We ran r2SCAN+U on orthorhombic K₂FeAlO₄ [Pca2₁] and found that its net moment is 0.00 μB/atom.
When the (100) surface plane of monoclinic La₂TaVO₆ [P2₁/c] is calculated with r²SCAN, the surface energy is 0.93 J/m2.
We ran r²SCAN on rhombohedral Pd₃Te₂Se₆ [R3̄] and found that its energy of formation is -0.21 eV/atom.
We ran r²SCAN on the (01-12) surface of BaZr2N3 [P-3m1] and found that its work function is 1.61 eV.
When Mo2O5(SO4) [P-1] is calculated with HSE06+D3, the calculated least direct gap is 2.66 eV, the calculated band gap with spin-orbit coupling is 2.64 eV, the density is 4.01 g/cm³ and the energy above competing phases is 61 meV/atom.
When orthorhombic MgAlSbTe [Pca2₁] is calculated with a fit to the RPA's screening (on r2SCAN's bands), the inverse range of the screening is 1.10 Å⁻¹.
When Ni3Rh2Pt4Ag2 [R-3m] is calculated with r²SCAN, the volume is 14.3 Å³/atom.
When triclinic NaCr₄Tc(CO)₂₀(C₂HNF₂)₃(CN)F₂ [P1] is calculated with r2SCAN+rVV10, the energy of formation is -0.75 eV/atom.
We ran r²SCAN on a neutral O vacancy defect in monoclinic Lu₃HfV₄O₁₂ [P2₁/m] (O-rich) and found that its defect formation energy is 5.92 eV.
We ran r²SCAN on cubic Li₃La₃W₂O₁₂ [Ia3̄d] and found that its shear modulus is 67 GPa and its Young's modulus is 171 GPa.
We ran HSE on HAsO3 [P1] and found that its calculated least direct gap is 4.83 eV.
When tetragonal Fe₅Si₂B [I4/mcm] is calculated with r²SCAN, the energy of formation is -0.22 eV/atom.
We ran r²SCAN on tetragonal AlPaO₄ [I4₁/amd] and found that its energy of formation is -3.61 eV/atom.
When NaAu3Hf2O6 [C2/m] is calculated with r²SCAN, the shear modulus is 37 GPa and the Young's modulus is 99 GPa.
We ran r2SCAN+rVV10 on rocksalt baria (without spin polarization) and found that its density is 6.06 g/cm³ and its cohesive energy is 5.37 eV/atom. In experiments on BaO (Fm-3m), the cohesive energy is 983 kJ/mol (298 K, standard enthalpy of atomisation). In experiments on BaO (rock salt, Fm-3m), the density is 6.001 g/cm³ (296 K, X-ray density).
We ran r2SCAN+rVV10 on monoclinic Ca₂AlSbO₆ [P2₁/c] and found that its net moment is 0.00 μB/atom.
When a Te vacancy defect in monoclinic HgCd₂Te₃ [Cc] is calculated with the study of a defect in DD-RSH-CAM (with r2SCAN+rVV10's lattice and size correction), the defect's acceptor level by DD-RSH-CAM, above the valence-band top is 1.22 eV, the distance of the anion vacancy's deepest level from a band edge, by DD-RSH-CAM is 0.56 eV and the defect's donor level by DD-RSH-CAM, below the conduction-band bottom is 0.56 eV.
We ran a fit to the RPA's screening (on r2SCAN's bands) on tetragonal AgHgCdInSe₄ [I4̄] and found that its inverse range of the screening is 1.16 Å⁻¹.
When CsYSc4Zr2N8 [R-3m] is calculated with r²SCAN, the calculated least direct gap is 1.55 eV.
We ran r2SCAN+rVV10 on orthorhombic ordered Ga₀.₂₅Al₀.₇₅Sb [Pmn2₁] and found that its density is 4.56 g/cm³, its energy above competing phases is 12 meV/atom and its cohesive energy is 3.39 eV/atom.
We ran r²SCAN on the (110) surface plane of orthorhombic ZrAs (zirconium monoarsenide) [Cmcm] and found that its surface energy is 0.93 J/m2.
We ran r2SCAN+rVV10 on orthorhombic CsRb₅Mg₅Br₂Cl₁₄ [Cmc2₁] and found that its depth of the self-trapped hole's level is 2.71 eV and its hole self-trapping energy is 1.07 eV.
When the (0001) surface plane of trigonal Ti₂Sn₂Nb₂N₃ [P3̄m1] is calculated with r²SCAN, the work function is 4.79 eV.
We ran HSE on rhombohedral La₂Zn₂SbAsO₂ [R3m] and found that its volume is 20.8 Å³/atom.
When wurtzite magnesium telluride is calculated with HSE, the calculated least direct gap is 3.37 eV and the calculated band gap with spin-orbit coupling is 3.09 eV. As measured, MgTe (P63mc) has a band gap of 3.49 eV (β, wurtzite, direct).
We ran r²SCAN on the (001) surface of Mg2CdP2 [I-42d] and found that its surface energy is 0.64 J/m2.
We ran r²SCAN on trigonal Pd₈Al₁₁ [P3m1] and found that its net moment is 0.00 μB/atom.
When rhombohedral AuHf₂(PO₄)₃ [R3̄c] is calculated with HSE, the calculated least direct gap is 4.03 eV and the calculated band gap with spin-orbit coupling is 3.71 eV.
We ran r²SCAN on the (0001) surface of Y3Zr2Sn3 [P63/mcm] and found that its adsorption energy of whole CH4 in r2SCAN is -0.22 eV.
We ran GGA-PBEsol on the (110) surface of VW [Fd-3m] and found that its surface energy is 3.20 J/m2.
We ran r2SCAN+rVV10 on the (100) surface plane of orthorhombic AgSbS [Pnma] and found that its surface energy is 0.40 J/m2.
We ran r²SCAN on wurtzite magnesium selenide [P6₃mc] and found that its electronic permittivity by r2SCAN is 4.24. When MgSe (rock-salt, Fm-3m) is measured, the electronic permittivity is 5.95.